Simulation summary

compound  symmetry  method  result
Ba2SiS4  Ama2  r²SCAN+rVV10 shifted to the HSE06 gap  refractive index at 589 nm for light polarized along a 2.19; refractive index along the b axis at 589 nm 2.16; index of refraction along c at a wavelength of 589 nm 2.21
RbAgTeCl6  P312  r²SCAN shifted to the HSE06 gap + SOC  refractive index at 589 nm (E ⊥ c) 2.03; index of refraction along c at a wavelength of 589 nm 1.96
lithium strontium uranium sulfide LiSr₂US₅  No. 36  r²SCAN shifted to the HSE06 gap  refractive index at 589 nm for light polarized along a 2.56; refractive index along the b axis at 589 nm 2.66; index of refraction along c at a wavelength of 589 nm 2.37
MgZn2Mn3O8  P1  r²SCAN+U shifted to the HSE06 gap  n(589 nm) at 35° from the b axis 2.21; principal refractive index at 589 nm (axis inclined 58° to c) 2.33; refractive index for 589 nm light polarised at an angle of 25° to the a-axis 2.39
C30H36N2O2  P-1  r²SCAN+rVV10 shifted to the HSE06 gap  principal refractive index at 589 nm (axis inclined 43° to c) 1.58; refractive index for 589 nm light polarised at an angle of 25° to the a-axis 1.88; n(589 nm) at 31° from the b axis 2.07
AgP₂Se₆V  No. 1  r²SCAN+rVV10 shifted to the HSE06 gap  n(589 nm) nearly ⊥ ab 2.50; n(589 nm) at 55° from the b axis 3.07; refractive index for 589 nm light polarised at an angle of 26° to the a-axis 3.42
barium pyroborate (Ba₂B₂O₅)  No. 14  r²SCAN shifted to the HSE06 gap  refractive index along the b axis at 589 nm 1.68; refractive index for 589 nm light polarised at an angle of 39° to the a-axis 1.70; principal refractive index at 589 nm (axis inclined 51° to c) 1.72
C12H14BiBr5N2  P21  r²SCAN shifted to the HSE06 gap + SOC  n(589 nm) nearly ⊥ ab 2.09; refractive index along the b axis at 589 nm 2.29; refractive index for 589 nm light polarised at an angle of 4° to the a-axis 3.17